[SevenNet-0 (machine-learned potential)] monoclinic HNaO, (010) face, 8.4 Å thick film (remark: doubtful): surface energy = 0.41 J/m²
[MACE-MPA-0 (machine-learned potential)] MnP-type FeP, neutral interstitial nitrogen atom (N_{i}), Fe-rich limit, 32-atom supercell: formation energy = 2.09 eV
[PET-OMAD-S (machine-learned potential)] ordered Zr0.5Ti0.5N in R-3m, No. 166, (11-20) face, 9.3 Å thick film: surface energy = 2.81 J/m²
[HSE06 hybrid DFT] GaScO3 in P3m1, sheet, 4 layers: calculated band gap = 0.00 eV